When Cu3LaSi (Cmcm) is calculated with r2SCAN meta-GGA, the La 5d orbital occupancy per atom is 2.4, the DOS-weighted average of E − EF over occupied La 5d states is -2.37 eV, the La 4f orbital occupancy per atom is 0.2, the DOS-weighted average of E − EF over occupied La 4f states is -1.94 eV, the Cu 3d orbital occupancy per atom is 9.7 and the DOS-weighted average of E − EF over occupied Cu 3d states is -3.00 eV.
When tin-119 Mössbauer spectra of SnDy3C (Pm-3m) is calculated with r2SCAN meta-GGA, the tin isomer shift referenced to SnO2 or CaSnO3 is 1.63 mm/s and the quadrupole splitting ΔEQ of Sn is 0.00 mm/s.
When Al2NiLa (Cmcm) is calculated with r2SCAN meta-GGA, the lanthanum 5d density of states at the Fermi energy per eV per lanthanum atom is 0.79, the lanthanum 4f density of states at the Fermi energy per eV per lanthanum atom is 0.067, the nickel 3d density of states at the Fermi energy per eV per nickel atom is 0.30 and the aluminum 3p density of states at the Fermi energy per eV per aluminum atom is 0.34.
When BiAg2S3 (P-1) is calculated with r2SCAN meta-GGA, the C45 is 1.0 GPa, the C46 is -1.2 GPa and the C56 is 1.1 GPa.
We ran r2SCAN meta-GGA on Al2Ga9Ca3 (Immm) and found that its reflectivity for light of wavelength 450 nm is 66 %, its reflectivity for light of wavelength 550 nm is 65 %, its reflectivity for light of wavelength 633 nm is 64 % and its reflectivity for light of wavelength 650 nm is 63 %.
We ran r2SCAN meta-GGA on Al2GaAg2 (R-3m) and found that its C11 is 137 GPa, its C12 is 57.0 GPa, its C13 is 69.8 GPa, its C33 is 176 GPa, its C44 is 42.2 GPa and its C14 is -7.7 GPa.
We ran r2SCAN meta-GGA on Sc4CS (Imma) and found that its ΔEf is -0.99 eV atom⁻¹.
When Ga3IrBa (Pm-3m) is calculated with r2SCAN meta-GGA, the interband imaginary permittivity ε″ at 3 eV is 19 and the interband imaginary permittivity ε″ at 5 eV is 8.3.
When TiMo(PO4)3 (R3c) is calculated with r²SCAN+U, the mn* parallel to the (001) plane is 8.8 m_0 and the electron effective mass along [001] is 5.4 m_0.
When AlNi2La (R-3m) is calculated with r2SCAN meta-GGA, the density of electronic states at εF is 0.65 per eV per atom.
When 12R-PbI2 is calculated with r²SCAN+rVV10, the computed spin-orbit-corrected direct band-gap energy is 1.74 eV. In experiments on PbI2 (P-3m1), the band gap is 2.32 eV (298 K, direct).
We ran r2SCAN meta-GGA on Y6RuSe5 (C2/m) and found that its density of electronic states at εF is 0.45 per eV per atom.